First-principles data

[DD-PBE0 on HSE06 geometries] wurtzite gallium nitride, Ge-Li pair (Ge_Ga–Li_Ga), charge +1, spin 1, about C1 symmetry, nucleus: Ga with 4 N at 1.93 to 1.95 Å, 1.95 Å from the atom with the most spin: ⁶⁹Ga quadrupolar coupling constant CQ = 14.2 MHz, local spin population from Voronoi analysis = -0.004 electrons
[PBEsol on HSE06 geometries] β-gallium oxide (C2/m, No. 12), Fe-Si pair (Fe_Ga–Si_Ga), charge +1, spin 5/2, on the Ga site with 4 O at a mean 1.84 Å and the Ga site with 6 O at a mean 2.00 Å, about Cs symmetry, nucleus: Ga with 4 O at 1.83 to 1.87 Å, 3.34 Å from the atom with the most spin, mean of 2 alike: ⁶⁹Ga quadrupolar coupling constant CQ = 15.1 MHz, local spin population from Voronoi analysis = 0.008 electrons